Computed values

Task: estimate the RPBE + harmonic transition-state theory on rescaled rev-vdW-DF2 geometries and vibrations result for inward diffusion of H at the Ni-terminated δ-Ni2Si(100) surface (axes b < a < c, 1.9 H atoms/nm², from its most stable site on the surface to that up to 2.15 Å deep, no tunneling) (remark: not checked against measurements).
Answer: log₁₀ rate constant (s⁻¹) at 200 °C 2.2, log₁₀ rate constant (s⁻¹) at 300 °C 4.1 and log₁₀ rate constant (s⁻¹) at 400 °C 5.4